1. gaseous CoCl2(PMe3): r2SCAN-D4//PBE0-D3(BJ) (remark: a ground state's spin is unsure) broken-symmetry (BS) doublet energy referenced to the quartet 10.0 kJ/mol
2. gaseous CoCl2(NH3): ωB97M-V//PBE0-D3(BJ) broken-symmetry (BS) doublet energy referenced to the quartet 75.8 kJ/mol
3. gaseous ReF4: ωB97M-V//PBE0-D3(BJ) broken-symmetry (BS) doublet energy referenced to the quartet 22.4 kJ/mol
4. gaseous CoCl2(NH2Me): ωB97M-V//PBE0-D3(BJ) broken-symmetry (BS) doublet energy referenced to the quartet 70.9 kJ/mol